Crystal, Symmetry, Case, Theory, Remark, Result
Be4WN4, P3m1, "gap: HSE06, wavelength: 589, thickness: 500", "an independent-particle absorption spectrum (r²SCAN, shifted to HSE06's gap)", -, computed absorption onset relative to the band gap 0.70 eV; refractive index n (λ = 589 nm) 2.81; refractive-index anisotropy at 589 nm 0.441
Ca3Pb3Bi6Te16, R-3m, -, r²SCAN+rVV10, -, formation energy per atom -0.60 eV atom⁻¹
MgZn3Se4, P-43m, -, DFT (r2SCAN), -, Eb (hydrogenic acceptor) 172.5 meV; effective Bohr radius of a hydrogenic acceptor 4.9 Å; Eb (hydrogenic donor) 28.2 meV; orbit radius of a donor electron in the hydrogenic model 29.1 Å; total (electronic + ionic) dielectric constant ε0 for screening of a point charge 8.8
Hg2ZnBeTe4, I-42m, -, DFT (r2SCAN), -, formation energy per atom -0.33 eV atom⁻¹
SrCa2GeI2, F222, -, r²SCAN+rVV10, -, net magnetic moment μ 0.00 μB/atom
Ag2MnCrSe4(0001) surface, R3m, slab: large, RPBE, -, DFT (RPBE) adsorption energy for H* 0.23 eV
Cd2In2Se5, P2_1, -, r²SCAN+rVV10, -, incompressibility 34 GPa
CsPt2Ge2, Fmmm, -, RPBE, on (001), zero-charge potential calculated with the RPBE functional -2.50 V; electrochemical double layer capacitance per unit area at the RPBE level 11.1 μF/cm²